First-principles data

amorphous indium-gallium oxide (2:1 In:Ga), O atom (bonded to 3 In; 3.72 Å from the defect) at an O vacancy holding one H (charge +1; as H on metal; the missing O was bonded to 3 In and 1 Ga; nearest metals In at 2.2 Å, In at 2.2 Å, In at 2.2 Å, Ga at 2.3 Å and Ga at 4.0 Å) / HSE06 on r2SCAN geometries (remark: such values missed their lab check; a learned potential made the glass) / ¹⁷O quadrupolar coupling constant C_Q -5.73 MHz
(Mg, La) co-substituted perovskite SrZrO3 (1 Mg on Zr sites and 2 La on Sr sites per 8 formula units), most favorable arrangement found, cell and ions relaxed, space group P1, referred to pseudo-cubic axes a ≤ b ≤ c / r2SCAN+rVV10 (remark: this method missed its lab check; the cell is polar, so this may be a frozen ferroelectric's response) / ω_soft (E ∥ a) 123 cm^-1 / frequency of the soft mode polarized along b 209 cm^-1 / soft phonon frequency for polarization along c 216 cm^-1 / fraction of the a-axis ionic permittivity due to the soft mode 0.11 / fraction of the b-axis ionic permittivity due to the soft mode 0.07 / fraction of the c-axis ionic permittivity due to the soft mode 0.09
zinc blende cadmium telluride (F-43m), complex of substitutional Cl on the Te site and substitutional P on the Te site, charge 0, Cs symmetry, atom: the defect's Cl, with 3 Cd as neighbours / r²SCAN / single-atom spring constant k_max along the stiffest direction with all other atoms clamped 2.08 eV/Å² / intermediate principal value of the onsite force-constant tensor Φii (all other atoms clamped) 1.92 eV/Å² / self-force constant along the softest principal axis with the rest of the lattice frozen 1.01 eV/Å²
Si4O5N2 in non-crystalline form, reaction Si-N + HCl → Si-Cl + H-N of one molecule with one Si-N bond, at the barrier top, for a typical 1.73 Å bond whose attacked Si has 2 O and 2 N neighbours and whose leaving N has 3 Si neighbours at 107° and 129° to the bond / r2SCAN+rVV10 (remark: a learned potential made the glass; the attacked bond doesn't fully break) / atoms-in-molecules (AIM) charge on the Si undergoing attack 3.17 e / Bader effective charge of the departing N atom -2.14 e / Bader charge of the molecule-derived Cl -0.66 e / partial charge (Bader) on the transferred H 0.47 e
baddeleyite (zirconium dioxide), complex of substitutional Ga on the Zr site and substitutional Si on the Zr site, charge 0, spin 1/2, about C1 symmetry, nucleus: O with 4 Zr at 2.15 to 2.36 Å, 2.51 Å from the atom with the most spin / HSE (remark: a lower, rearranged state exists) / isotropic ¹⁷O HFCC -12.9 MHz / anisotropic ¹⁷O hyperfine coupling constant b (A∥ = a + 2b) -6.37 MHz / CQ(¹⁷O) -0.84 MHz / EFG asymmetry parameter η 0.30 / spin density integrated over the atom's Voronoi cell 0.035 electrons / PAW-sphere s spin population of the atom 0.002 electrons
adsorbed CH3 on Al-terminated RuAl(100) carrying 13.0 pre-adsorbed F per nm², 1.07 nm² of surface per periodic cell / rev-vdW-DF2 (remark: the surface itself rearranges; the layer rearranges into a higher form than its reference, and a lower one may exist) / shortest adsorbate-to-substrate C–Al bond distance 1.99 Å / C-H bond length of the adsorbed species 1.10 Å
gaseous TiEt4, name: tetraethyltitanium / ωB97M-V//ωB97X-D3(BJ) (remark: not checked against measurements) / vertical ionization energy 8.69 eV / IP_ad (cation rearranges during geometry optimization) 7.48 eV / VEA 0.24 eV / AEA 0.78 eV / vertical electron detachment energy of the anion 1.09 eV
hydroxylated monoclinic HfO2(-111), with 2.3 terminal OH and 2.3 bridging OH per nm², N atom (bonded to 2 C and Si, and to Hf of the surface) of intact adsorbed SiH3(NEt2), coverage 0.76 per nm² / PBEsol ΔSCF on r2SCAN+rVV10 geometries (remark: its lab check passed, but had no case like this) / N 1s binding energy (referenced to the vacuum level of the adsorbate-free surface, calibrated to one measured line) 403.17 eV
silicon (Si) (Fd-3m), manganese replacing silicon at the Shockley partial of 90° character, Burgers vector 1/6⟨112⟩, line along ⟨110⟩, glide plane (111), core structure: glide set, with the double-period reconstruction, one defect per 15.4 Å of line / HSE06 on r2SCAN geometries (remark: not checked against measurements) / thermodynamically stable defect charge state at the core, midgap Fermi level -1 e / most stable charge state in the bulk with the Fermi level at mid-gap 0.00 e / charge transition level ε(0/-1) at the dislocation core, relative to the bulk VBM 0.44 eV / bulk defect level (+1/0) above Ev 0.26 eV / bulk defect level (0/-1) above Ev 0.61 eV / bulk defect level (-1/-2) above Ev 1.00 eV
(2×1)-reconstructed Ge(100) with SH/H-capped dimers (one of each per dimer), every SH on the same side of the row, etch step (*Ge)2(*GeH)Ge(SH) + HF(g) + H2O(g) → (*Ge)(*GeH)GeF(SH) + *GeH + H2O(g) (HF breaking the Ge-Ge back bond, with H2O as the proton's relay), site atom Ge initially bonded to S (2.26 Å) and three Ge (2.45, 2.46, 2.50 Å), 1.28 nm² supercell / r2SCAN+rVV10 (remark: not checked against measurements) / co-adsorption energy of both molecules before reaction (negative if bound) -1.11 eV / ΔEr from isolated reactants to desorbed products 0.37 eV / minimum ΔE_rxn over the sites sampled (separated reactants → separated products) 0.13 eV / ΔE_rxn (separated reactants → adsorbed products, before desorption) -0.14 eV
Al2Sc (Fd-3m), free-standing 0.62 nm thick (110) film, 5 atomic layers, both faces Al-terminated / r²SCAN (remark: this method missed its lab check on elements' work functions; magnetic here, unlike the bulk, perhaps spuriously) / electron work function 4.58 eV
bixbyite indium(III) oxide (Ia-3), substitutional Mn on the In site, indium site with C2 site symmetry, charge +2, 2 unpaired electrons, no scattering by free carriers, 1e20 defects per cm³ / HSE06 (partly with r2SCAN force constants) + T-matrix and Boltzmann transport (remark: the same calculation in r2SCAN missed its lab check on dopants that give free carriers; the defect's scattering is probably a little low; leaves out scattering by the defect's spin or reorientation) / average inverse relaxation time for phonon-defect scattering at 0.5 THz 0.067 ns⁻¹ / average inverse relaxation time for phonon-defect scattering at 1 THz 1.1 ns⁻¹ / average inverse relaxation time for phonon-defect scattering at 1.5 THz 5.8 ns⁻¹ / average inverse relaxation time for phonon-defect scattering at 2 THz 23 ns⁻¹ / average inverse relaxation time for phonon-defect scattering at 3 THz 130 ns⁻¹ / average inverse relaxation time for phonon-defect scattering at 4 THz 110 ns⁻¹